DFT-r2SCAN run on SnPbZrTiO6 (space group Imm2), +1.2% biaxial strain in the (001) plane finished: calculated energy gap = 1.91 eV
DFT-PBE run on Cs2HfCl6 (space group Fm-3m), on the lattice of Cs2GeCl6 (remark: without LO-TO splitting) finished: highest optical phonon frequency at Γ = 317 1/cm
DFT-r2SCAN run on MoSiC2 (space group P3m1), at 4 GPa finished: DOS within ~0.2 eV of EF = 0.427 states/eV per atom
HSE03 run on ZrSiO4 (space group Cmmm) finished: calculated minimum direct band gap = 2.741 eV
PET-OMat-S (machine-learned potential) run on Cu2InAlS4 (space group I-4) finished: volume per atom = 20.2 Å3/atom
MACE-MPA-0 (machine-learned potential) run on Y2BiSbO7 (space group Imma) finished: bulk elastic modulus = 142 GPa
DFT-PBEsol run on CdZnS2 (space group P3m1), -1% biaxial strain in the (0001) plane finished: lattice parameter a = 3.898 Å, unit-cell parameter c = 6.580 Å, theoretical density = 4.639 g cm⁻³, mean nearest-neighbor separation = 2.366 Å, minimum distance from Zn to its nearest neighbors = 2.310 Å, maximum first-shell Zn–neighbour separation r_max = 2.364 Å
SevenNet-l3i5 (machine-learned potential) run on MnCoB8 (space group P2/m), +1.5% biaxial strain in the (001) plane finished: strain energy Es = 4.451 meV per atom, mean biaxial stress (tension positive) = 6.467 GPa
DFT-PBEsol run on GaAl3AsSb3 (space group Cm), -1% biaxial strain in the (100) plane finished: lattice parameter a = 14.22 Å, b = 4.230 Å, unit-cell parameter c = 7.318 Å, theoretical density = 4.527 g cm⁻³, mean nearest-neighbor separation = 2.554 Å, minimum distance from Al to its nearest neighbors = 2.472 Å
SCAN run on MnRu2Si (space group Fm-3m), on the lattice of MnCo2Si finished: DOS within ~0.2 eV of EF = 0.447 states/eV per atom, average electron speed at the Fermi level = 3.684 10⁵ m/s, spin polarization near EF = 96.42 %, maximum local spin moment = 2.868 μB
DFT-r2SCAN run on SnGe (space group P6_3/mmc) (remark: doubtful: it includes the strain energy of another functional's geometry) finished: energy difference ΔE with respect to the zincblende phase = 279.4 meV per atom
PBEsol+D3(BJ) run on InGaTe2, two-dimensional (2D) nanosheet finished: mean 2D Young's modulus = 52.36 N/m